Simulation summary

formula, symmetry, system, theory, result
AsOF, Pna2₁, -, r2SCAN+D3(BJ), longest distance from O to its first shell of neighbours 1.803 Å
KAuO₂, Cmcm, under biaxial strain of -0.75% in the (001) plane, DFT-r2SCAN, longest distance from O to its first shell of neighbours 2.010 Å; strain normal to the (001) plane 0.212 %
Ba4P2O, Cmce, +0.5% biaxial strain in the (001) plane, DFT-r2SCAN, longest distance from O to its first shell of neighbours 2.986 Å; strain normal to the (001) plane -0.546 %
SiO₂, P2₁/c, under biaxial strain of -0.75% in the (100) plane, DFT-r2SCAN, longest distance from O to its first shell of neighbours 1.614 Å; strain normal to the (100) plane -1.718 %
Ta2O5, Pmmn, -, DFT-r2SCAN, longest distance from O to its first shell of neighbours 2.201 Å
Cu₂CoCrO₄, C2/m, under biaxial strain of -2.4% in the (001) plane, DFT-PBEsol, longest distance from O to its first shell of neighbours 1.955 Å; strain normal to the (001) plane 1.436 %
ordered Sn₀.₅Si₀.₅O₂, Cmmm, -1% [001] uniaxial strain, DFT-r2SCAN, longest distance from O to its first shell of neighbours 2.282 Å; mean transverse strain 0.303 %
HfZrGe2O8, Cm, at 15 GPa, DFT-r2SCAN, longest distance from O to its first shell of neighbours 2.142 Å; change in volume -6.618 %
HfSnO₄, Cmmm, under biaxial strain of -0.5% in the (001) plane, DFT-r2SCAN, longest distance from O to its first shell of neighbours 2.078 Å; strain normal to the (001) plane 0.328 %
high-pressure clinoenstatite (MgSiO₃), C2/c, under biaxial strain of -0.75% in the (001) plane, DFT-HSE06, longest distance from O to its first shell of neighbours 1.675 Å; strain normal to the (001) plane 0.246 %